Mo₂TiTe₆ in R-3, No. 148 | DFT (LDA) (remark: doubtful: it includes the strain energy of another functional's geometry) | heat of formation -0.29 eV atom⁻¹
Hf₂SnSe₄Te₂ in P3m1, No. 156 | DFT (r2SCAN) (remark: doubtful: it includes the strain energy of another functional's geometry) | heat of formation -1.01 eV atom⁻¹
MgCdCu₂O₄ in R3m, No. 160 | DFT (r2SCAN) | heat of formation -1.22 eV atom⁻¹
VNi₂Ag in P4/mmm, No. 123 | hybrid DFT (HSE06) | heat of formation 0.13 eV atom⁻¹
LaCu₂Zn₂B in P4/mmm, No. 123 | LAK | heat of formation -0.09 eV atom⁻¹
LaYCu₂S₄ in P-3m1, No. 164 | DFT-PBEsol | heat of formation -1.29 eV atom⁻¹
GePbSi₂C₃Sn in Cm, No. 8 | PET-MAD-S 1.6 (machine-learned potential) | heat of formation 0.63 eV atom⁻¹
GaAl₃PN₃ in Pm, No. 6 | PET-OMAD-S (machine-learned potential) | heat of formation -0.91 eV atom⁻¹